{"formula": "HfO2", "sg": "Pca21", "case": "Zr on Hf's site, net spin 0 μB at charge 0 and 1 μB at charge -1", "xc": "r2SCAN", "remark": "from an extrapolated curve; such values missed their lab check", "lattice relaxation energy in charge state -1, starting from the relaxed structure of charge state 0 [eV]": 0.64, "dimensionless Huang–Rhys coupling constant S for the defect relaxing in charge state -1 from its charge 0 geometry": 16}
{"formula": "alpha-quartz SiO2", "sg": "P3221", "case": "Hf on Si's site next to interstitial F, net spin 0 μB at charge +1 and 1 μB at charge 0, in a metastable form at charge 0", "xc": "HSE06", "remark": "it has rearranged away from the named sites; the same atoms are lower as another defect; from an extrapolated curve; such values missed their lab check", "lattice relaxation energy in charge state +1, starting from the relaxed structure of charge state 0 [eV]": 2.35}
{"formula": "wurtzite aluminium nitride", "sg": "No. 186", "case": "Ca(Al)–V(Al), overall spin moment 0 μB when the defect charge is 0, 1 μB when it is -1", "xc": "HSE06", "remark": "a lower electronic state was found; such values missed their lab check", "lattice relaxation energy in charge state 0, starting from the relaxed structure of charge state -1 [eV]": 1.11, "dimensionless Huang–Rhys coupling constant S for the defect relaxing in charge state 0 from its charge -1 geometry": 17, "ħω_eff, charge state q = 0, along the 0/-1 configuration coordinate [meV]": 59, "lattice relaxation energy in charge state -1, starting from the relaxed structure of charge state 0 [eV]": 1.14, "dimensionless Huang–Rhys coupling constant S for the defect relaxing in charge state -1 from its charge 0 geometry": 19, "ħω_eff, charge state q = -1, along the 0/-1 configuration coordinate [meV]": 55}
{"formula": "cubic indium sesquioxide", "case": "Au(In), In site with O coordination number 6 and average bond distance 2.18 Å, supercell moment 0 μB for charge +2, 1 μB for charge +1", "xc": "r2SCAN", "remark": "one charge is never the lowest (negative U); such values missed their lab check", "lattice relaxation energy in charge state +2, starting from the relaxed structure of charge state +1 [eV]": 1.06, "dimensionless Huang–Rhys coupling constant S for the defect relaxing in charge state +2 from its charge +1 geometry": 21, "ħω_eff, charge state q = +2, along the +2/+1 configuration coordinate [meV]": 46, "ħω_eff, charge state q = +1, along the +2/+1 configuration coordinate [meV]": 35}
{"formula": "α-quartz germanium oxide", "sg": "No. 152", "case": "F(O), overall spin moment 0 μB when the defect charge is +1, 1 μB when it is 0", "xc": "r2SCAN", "remark": "one charge is never the lowest (negative U); such values missed their lab check", "lattice relaxation energy in charge state +1, starting from the relaxed structure of charge state 0 [eV]": 2.27}
{"formula": "β-trisilicon tetranitride", "case": "C(Si)–V(N), N site with Si coordination number 3 and average bond distance 1.73 Å, supercell moment 0 μB for charge +3, 1 μB for charge +2", "xc": "HISS", "remark": "one charge is never the lowest (negative U); such values missed their lab check", "lattice relaxation energy in charge state +3, starting from the relaxed structure of charge state +2 [eV]": 2.11, "dimensionless Huang–Rhys coupling constant S for the defect relaxing in charge state +3 from its charge +2 geometry": 65, "ħω_eff, charge state q = +3, along the +3/+2 configuration coordinate [meV]": 30, "lattice relaxation energy in charge state +2, starting from the relaxed structure of charge state +3 [eV]": 1.90, "dimensionless Huang–Rhys coupling constant S for the defect relaxing in charge state +2 from its charge +3 geometry": 46, "ħω_eff, charge state q = +2, along the +3/+2 configuration coordinate [meV]": 38}
{"formula": "elemental silicon-I", "case": "Au(Si)–Ge(Si), spin state with total moment 3 μB for defect charge 0 and 2 μB for defect charge -1, metastable form of the defect at charge -1", "xc": "DD-r²SCAN", "remark": "the spin is unsure; the pair isn't bound at some charges; such values missed their lab check", "lattice relaxation energy in charge state 0, starting from the relaxed structure of charge state -1 [eV]": 0.15, "dimensionless Huang–Rhys coupling constant S for the defect relaxing in charge state 0 from its charge -1 geometry": 10, "ħω_eff, charge state q = 0, along the 0/-1 configuration coordinate [meV]": 15, "lattice relaxation energy in charge state -1, starting from the relaxed structure of charge state 0 [eV]": 0.14, "dimensionless Huang–Rhys coupling constant S for the defect relaxing in charge state -1 from its charge 0 geometry": 9.7, "ħω_eff, charge state q = -1, along the 0/-1 configuration coordinate [meV]": 15}
{"formula": "monoclinic ZrO2", "sg": "P21/c", "case": "Se on O's site, on the O site with 3 Zr neighbours at a mean 2.09 Å, net spin 0 μB at charge +8 and 1 μB at charge +7", "xc": "HSE06", "remark": "it has rearranged away from the named sites; one charge is never the lowest (negative U); an unsure charge correction; such values missed their lab check", "lattice relaxation energy in charge state +8, starting from the relaxed structure of charge state +7 [eV]": 2.05, "dimensionless Huang–Rhys coupling constant S for the defect relaxing in charge state +8 from its charge +7 geometry": 51, "ħω_eff, charge state q = +8, along the +8/+7 configuration coordinate [meV]": 37, "lattice relaxation energy in charge state +7, starting from the relaxed structure of charge state +8 [eV]": 2.02, "dimensionless Huang–Rhys coupling constant S for the defect relaxing in charge state +7 from its charge +8 geometry": 70, "ħω_eff, charge state q = +7, along the +8/+7 configuration coordinate [meV]": 26}
{"formula": "4H-carborundum", "case": "Sc(Si)–Sc(Si), both defects at cubic (k) sites of the Si sublattice, net magnetic moment 0 μB at q = 0 and 1 μB at q = -1, not the lowest-energy form but a metastable one at q = -1", "xc": "HISS", "remark": "the spin is unsure; may be a broken-symmetry spin state; such values missed their lab check", "lattice relaxation energy in charge state 0, starting from the relaxed structure of charge state -1 [eV]": 0.48, "dimensionless Huang–Rhys coupling constant S for the defect relaxing in charge state 0 from its charge -1 geometry": 8.1, "ħω_eff, charge state q = 0, along the 0/-1 configuration coordinate [meV]": 54, "lattice relaxation energy in charge state -1, starting from the relaxed structure of charge state 0 [eV]": 0.52, "dimensionless Huang–Rhys coupling constant S for the defect relaxing in charge state -1 from its charge 0 geometry": 8.6, "ħω_eff, charge state q = -1, along the 0/-1 configuration coordinate [meV]": 55}
{"formula": "α-Al2O3", "sg": "R-3c", "case": "vanadium (V, which isn't a vacancy) on Al's site, net spin 0 μB at charge +2 and 1 μB at charge +1", "xc": "DD-r²SCAN", "remark": "such values missed their lab check", "lattice relaxation energy in charge state +2, starting from the relaxed structure of charge state +1 [eV]": 1.31, "dimensionless Huang–Rhys coupling constant S for the defect relaxing in charge state +2 from its charge +1 geometry": 17, "ħω_eff, charge state q = +2, along the +2/+1 configuration coordinate [meV]": 71, "lattice relaxation energy in charge state +1, starting from the relaxed structure of charge state +2 [eV]": 1.44, "dimensionless Huang–Rhys coupling constant S for the defect relaxing in charge state +1 from its charge +2 geometry": 18, "ħω_eff, charge state q = +1, along the +2/+1 configuration coordinate [meV]": 71}
{"formula": "HfZrO4 (hafnium zirconate)", "sg": "No. 7", "case": "Rh(Hf), spin state with total moment 1 μB for defect charge -2 and 0 μB for defect charge -3, metastable form of the defect at charge -2", "xc": "HISS", "remark": "such values missed their lab check", "lattice relaxation energy in charge state -2, starting from the relaxed structure of charge state -3 [eV]": 1.20, "dimensionless Huang–Rhys coupling constant S for the defect relaxing in charge state -2 from its charge -3 geometry": 34, "ħω_eff, charge state q = -2, along the -2/-3 configuration coordinate [meV]": 30, "lattice relaxation energy in charge state -3, starting from the relaxed structure of charge state -2 [eV]": 1.22, "dimensionless Huang–Rhys coupling constant S for the defect relaxing in charge state -3 from its charge -2 geometry": 35, "ħω_eff, charge state q = -3, along the -2/-3 configuration coordinate [meV]": 29}
{"formula": "rock-salt magnesium monoxide", "case": "Ti(Mg), overall spin moment 1 μB when the defect charge is +1, 2 μB when it is 0", "xc": "HSE06", "remark": "such values missed their lab check", "lattice relaxation energy in charge state +1, starting from the relaxed structure of charge state 0 [eV]": 1.30, "dimensionless Huang–Rhys coupling constant S for the defect relaxing in charge state +1 from its charge 0 geometry": 16, "ħω_eff, charge state q = +1, along the +1/0 configuration coordinate [meV]": 77, "lattice relaxation energy in charge state 0, starting from the relaxed structure of charge state +1 [eV]": 1.31, "dimensionless Huang–Rhys coupling constant S for the defect relaxing in charge state 0 from its charge +1 geometry": 17, "ħω_eff, charge state q = 0, along the +1/0 configuration coordinate [meV]": 76}
{"formula": "InGaZnO4", "sg": "P2/m", "case": "Zn on Ga's site next to a vacancy of Ga, with its cations ordered, net spin 1 μB at charge -1 and 0 μB at charge -2", "xc": "HISS", "remark": "one charge is never the lowest (negative U); the spin is unsure; the pair isn't bound at some charges; such values missed their lab check", "lattice relaxation energy in charge state -1, starting from the relaxed structure of charge state -2 [eV]": 1.75, "dimensionless Huang–Rhys coupling constant S for the defect relaxing in charge state -1 from its charge -2 geometry": 74, "ħω_eff, charge state q = -1, along the -1/-2 configuration coordinate [meV]": 21, "lattice relaxation energy in charge state -2, starting from the relaxed structure of charge state -1 [eV]": 1.65, "dimensionless Huang–Rhys coupling constant S for the defect relaxing in charge state -2 from its charge -1 geometry": 76, "ħω_eff, charge state q = -2, along the -1/-2 configuration coordinate [meV]": 19}
{"formula": "beta-gallia", "sg": "No. 12", "case": "Mo(Ga), Ga site with O coordination number 6 and average bond distance 2.00 Å, supercell moment 1 μB for charge +2, 2 μB for charge +1", "xc": "HSE06", "remark": "such values missed their lab check", "lattice relaxation energy in charge state +2, starting from the relaxed structure of charge state +1 [eV]": 0.99, "dimensionless Huang–Rhys coupling constant S for the defect relaxing in charge state +2 from its charge +1 geometry": 20, "ħω_eff, charge state q = +2, along the +2/+1 configuration coordinate [meV]": 44, "lattice relaxation energy in charge state +1, starting from the relaxed structure of charge state +2 [eV]": 1.01, "dimensionless Huang–Rhys coupling constant S for the defect relaxing in charge state +1 from its charge +2 geometry": 20, "ħω_eff, charge state q = +1, along the +2/+1 configuration coordinate [meV]": 43}
{"formula": "zinc-blende gallium monoarsenide", "sg": "No. 216", "case": "C(As)–V(As), overall spin moment 1 μB when the defect charge is -1, 0 μB when it is -2", "xc": "HSE06", "remark": "one charge is never the lowest (negative U); the pair isn't bound at some charges; such values missed their lab check", "lattice relaxation energy in charge state -1, starting from the relaxed structure of charge state -2 [eV]": 0.68, "lattice relaxation energy in charge state -2, starting from the relaxed structure of charge state -1 [eV]": 0.44}
{"formula": "rutile TiO2", "sg": "P42/mnm", "case": "Rh on Ti's site, net spin 3 μB at charge +2 and 2 μB at charge +1", "xc": "HISS", "remark": "depends on the cell's size; from an extrapolated curve; such values missed their lab check", "lattice relaxation energy in charge state +2, starting from the relaxed structure of charge state +1 [eV]": 1.38, "dimensionless Huang–Rhys coupling constant S for the defect relaxing in charge state +2 from its charge +1 geometry": 35}
{"formula": "cubic Y2O3", "sg": "Ia-3", "case": "Mn on Y's site, on the Y site with 6 O neighbours at a mean 2.28 Å, net spin 3 μB at charge +1 and 4 μB at charge 0", "xc": "HISS", "remark": "such values missed their lab check", "lattice relaxation energy in charge state +1, starting from the relaxed structure of charge state 0 [eV]": 1.55, "dimensionless Huang–Rhys coupling constant S for the defect relaxing in charge state +1 from its charge 0 geometry": 34, "ħω_eff, charge state q = +1, along the +1/0 configuration coordinate [meV]": 42, "lattice relaxation energy in charge state 0, starting from the relaxed structure of charge state +1 [eV]": 1.79, "dimensionless Huang–Rhys coupling constant S for the defect relaxing in charge state 0 from its charge +1 geometry": 51, "ħω_eff, charge state q = 0, along the +1/0 configuration coordinate [meV]": 32}
{"formula": "zinc-blende GeSi", "case": "V(Ge)–O(i), chemically ordered alloy, total spin moment of 1 μ_B in the -1 charge state and 0 μ_B in the -2 charge state", "xc": "HSE06", "remark": "the same atoms are lower as another defect; such values missed their lab check", "lattice relaxation energy in charge state -1, starting from the relaxed structure of charge state -2 [eV]": 0.15, "dimensionless Huang–Rhys coupling constant S for the defect relaxing in charge state -1 from its charge -2 geometry": 10, "ħω_eff, charge state q = -1, along the -1/-2 configuration coordinate [meV]": 14, "lattice relaxation energy in charge state -2, starting from the relaxed structure of charge state -1 [eV]": 0.15, "dimensionless Huang–Rhys coupling constant S for the defect relaxing in charge state -2 from its charge -1 geometry": 11, "ħω_eff, charge state q = -2, along the -1/-2 configuration coordinate [meV]": 15}